Simulation summary

Pb2CdS3(100) slab in Immm, 4.0 Å film; TPSS (remark: doubtful: it includes the strain energy of another functional's geometry); specific surface energy: 0.21 J/m2
MgVO3(110) slab in Cmcm, 9.3 Å film; DFT (r2SCAN); specific surface energy: 1.29 J/m2
V2IrC(11-20) slab in R3m, 5.6 Å film; hybrid DFT (HSE06) (remark: doubtful: it includes the strain energy of another functional's geometry); specific surface energy: 3.44 J/m2
Ti2Ga5 in P4/mbm, (100) surface, 18.1 Å film; DFT (PBEsol); specific surface energy: 1.74 J/m2
ZrAuIn in P63/mmc, (11-20) surface, 7.2 Å film; r2SCAN+SOC (remark: doubtful: it includes the strain energy of another functional's geometry); specific surface energy: 1.37 J/m2
V5Cr4Ni(101) slab in P4/mmm, 11.3 Å film; hybrid DFT (HSE06) (remark: doubtful: it includes the strain energy of another functional's geometry); specific surface energy: 3.15 J/m2
NbPd in P4/mmm, (110) surface, 9.8 Å film; BLYP (remark: doubtful: it includes the strain energy of another functional's geometry); specific surface energy: 1.52 J/m2
AgCu9(110) slab in Pmmm, 6.3 Å film; EAM (force field); specific surface energy: 1.17 J/m2
Ba2CdAsBi(100) slab in Cmc21, 7.1 Å film; DFT (r2SCAN); specific surface energy: 0.66 J/m2
Sr2NiCu3Si2(11-20) slab in P3m1, 4.1 Å film; DFT (r2SCAN); specific surface energy: 1.13 J/m2
Mg4Pt2Ga3 in C2/m, (110) surface, 8.1 Å film; DFT-LDA (remark: doubtful: it includes the strain energy of another functional's geometry); specific surface energy: 1.45 J/m2
BaMg2Si2(100) slab in I4/mmm, 13.8 Å film; DFT-LDA (remark: doubtful: it includes the strain energy of another functional's geometry); specific surface energy: 0.98 J/m2